DFT results

Formula, Symmetry, Case, measured, Method, Result
Y2CoAl8, P4/mmm, 5 GPa, -, PBE, relative volume variation -5.072 %
VNCl, Cmmm, -, -, HSE06, magnetic moment per atom 0.19 μ_B/atom
HgZn5S4Se2, Cm, +1.5% biaxial strain in the (001) plane, -, HSE06@PBE, "calculated direct gap E_g,dir 1.822 eV"
MoSi2C3, P3m1, -, -, TPSS, electronic density of states near the Fermi level (within about 0.4 eV) 0.300 states/eV per atom
Ba2BiNbO6, P4/mmm, 3 GPa, -, PET-MAD-S 1.6 (machine-learned potential), V/N 15.3 Å³/atom
Fe2Co3Pt3, P4mm, on the lattice of Fe2Co3Ni3, -, PBEsol, mean nearest-neighbor separation 2.371 Å; avg. NN distance at the Pt site (12 neighbors) 2.526 Å
NiAs-type CrTe, P6_3/mmc, under biaxial strain of +2.4% in the (11-20) plane, "unstrained CrTe (NiAs type (B8), P63/mmc): a = 3.98, c = 6.21 Å", PBEsol, a-axis length 4.090 Å; c 6.070 Å; ρ 6.922 g/cm3; mean nearest-neighbor separation 2.777 Å; shortest Cr nearest-neighbour distance 2.777 Å; maximum distance from Cr to its first-shell neighbors 3.035 Å
WZr3Si4, Pm, -, -, PBE, formation enthalpy -0.66 eV atom⁻¹